When intermetallic Pt12Zn3Ga (space group P4/mmm) is calculated with r²SCAN, the average Bader charge of Pt is -0.29 e, the average Bader charge of Zn is 0.81 e and the average Bader charge of Ga is 1.01 e.

When intermetallic Gd4PtCd (space group F-43m) is calculated with r²SCAN, the average Bader charge of Gd is 0.94 e, the average Bader charge of Pt is -2.43 e and the average Bader charge of Cd is -1.33 e.

We ran r²SCAN on intermetallic Mg2Ag8Al (space group Immm) and found that its average Bader charge of Mg is 1.57 e, its average Bader charge of Ag is -0.56 e and its average Bader charge of Al is 1.36 e.

We ran r²SCAN+U on V4O5F7 (space group P1) and found that its average Bader charge of V is 2.33 e, its average Bader charge of O is -0.88 e and its average Bader charge of F is -0.71 e.

When strontium calcium tin nitride (Sr3Ca4Sn3N2) (space group Cmmm) is calculated with r²SCAN, the average Bader charge of Sr is 1.30 e, the average Bader charge of Ca is 1.37 e, the average Bader charge of Sn is -1.75 e and the average Bader charge of N is -2.06 e.

We ran r²SCAN on manganese palladium rhodium selenide (MnPdRhSe4) (space group Cm) and found that its average Bader charge of Mn is 1.14 e, its average Bader charge of Pd is 0.25 e, its average Bader charge of Rh is 0.33 e and its average Bader charge of Se is -0.43 e.

When Sn2AsP (space group Amm2) is calculated with r²SCAN, the average Bader charge of Sn is 0.80 e, the average Bader charge of As is -0.73 e and the average Bader charge of P is -0.88 e.

We ran r²SCAN on CrCo5Ir6 (space group Immm) and found that its average Bader charge of Cr is 1.05 e, its average Bader charge of Co is 0.46 e and its average Bader charge of Ir is -0.56 e.

We ran r²SCAN on intermetallic Th2OsAg (space group P21/m) and found that its average Bader charge of Th is 1.50 e, its average Bader charge of Os is -1.94 e and its average Bader charge of Ag is -1.06 e.

When intermetallic VCoNi2 (space group I-4m2) is calculated with r²SCAN, the average Bader charge of V is 1.12 e, the average Bader charge of Co is -0.25 e and the average Bader charge of Ni is -0.43 e.

We ran r²SCAN on vanadium chromium carbide (V3CrC) (space group C2/m) and found that its average Bader charge of V is 0.82 e, its average Bader charge of Cr is -0.57 e and its average Bader charge of C is -1.88 e.

When intermetallic Sr2NiPt2 (space group Immm) is calculated with r²SCAN, the average Bader charge of Sr is 1.33 e, the average Bader charge of Ni is -0.25 e and the average Bader charge of Pt is -1.21 e.

We ran r²SCAN on Y2NpN4 (space group Pbam) and found that its average Bader charge of Y is 2.02 e, its average Bader charge of Np is 2.34 e and its average Bader charge of N is -1.59 e.

When sodium lithium protactinium selenide (NaLi4Pa3Se8) (space group R-3m) is calculated with r²SCAN, the average Bader charge of Na is 0.85 e, the average Bader charge of Li is 0.91 e, the average Bader charge of Pa is 2.01 e and the average Bader charge of Se is -1.32 e.

When barium strontium molybdenum nitride (Ba3Sr3Mo2N8) (space group P212121) is calculated with r²SCAN, the average Bader charge of Ba is 1.42 e, the average Bader charge of Sr is 1.50 e, the average Bader charge of Mo is 2.06 e and the average Bader charge of N is -1.61 e.

When intermetallic TaMnAl2 (space group P4mm) is calculated with r²SCAN, the average Bader charge of Ta is 0.21 e, the average Bader charge of Mn is -1.22 e and the average Bader charge of Al is 0.50 e.

When MoNi6Sb (space group Pmm2) is calculated with r²SCAN, the average Bader charge of Mo is 0.75 e, the average Bader charge of Ni is -0.19 e and the average Bader charge of Sb is 0.37 e.

We ran r²SCAN+rVV10 on La6SiBi2Te3 (space group C2/m) and found that its average Bader charge of La is 1.55 e, its average Bader charge of Si is -1.98 e, its average Bader charge of Bi is -1.59 e and its average Bader charge of Te is -1.37 e.

When YScNi2 (space group Amm2) is calculated with r²SCAN, the average Bader charge of Y is 1.49 e, the average Bader charge of Sc is 1.46 e and the average Bader charge of Ni is -1.48 e.

We ran r²SCAN on rubidium potassium palladium fluoride (RbK2PdF6) (space group P21/c) and found that its average Bader charge of Rb is 0.91 e, its average Bader charge of K is 0.90 e, its average Bader charge of Pd is 1.60 e and its average Bader charge of F is -0.72 e.

We ran r²SCAN on BaYPd2P2 (space group P-3m1) and found that its average Bader charge of Ba is 1.31 e, its average Bader charge of Y is 1.87 e, its average Bader charge of Pd is -0.58 e and its average Bader charge of P is -1.00 e.

We ran r²SCAN+rVV10 on SnMgGeCl6 (space group P42nm) and found that its average Bader charge of Mg is 1.74 e, its average Bader charge of Sn is 1.38 e, its average Bader charge of Ge is 1.22 e and its average Bader charge of Cl is -0.72 e.

When C11H13ClN2O2 (space group P21) is calculated with r²SCAN+rVV10, the average Bader charge of C is 0.23 e, the average Bader charge of H is 0.24 e, the average Bader charge of O is -1.23 e, the average Bader charge of N is -1.25 e and the average Bader charge of Cl is -0.75 e.

When CuMnHfSe4 (space group Imma) is calculated with r²SCAN, the average Bader charge of Cu is 0.50 e, the average Bader charge of Mn is 1.20 e, the average Bader charge of Hf is 2.09 e and the average Bader charge of Se is -0.95 e.